At the r²SCAN level, Ba$_5$Ca$_4$ (I4/mmm, tetragonal) shows a principal component of the electric field gradient at the calcium site of -0.83 ×10²¹ V/m², a η$_Q$(Ca) of 0.47, a modulus of the calcium nuclear quadrupole coupling e²Qq/h of 0.820 MHz and a highest nuclear quadrupole resonance frequency of calcium of 0.172 MHz.
At the r²SCAN level, ordered Hf$_2$NiAs$_{0.5}$P$_{0.5}$ (Pm, monoclinic) shows a principal component of the electric field gradient at the arsenic site of 2.32 ×10²¹ V/m², a η$_Q$(As) of 0.39, a modulus of the arsenic nuclear quadrupole coupling e²Qq/h of 17.4 MHz, a highest nuclear quadrupole resonance frequency of arsenic of 8.93 MHz, a principal component of the electric field gradient at the phosphorus site of 0.98 ×10²¹ V/m² and a η$_Q$(P) of 0.24.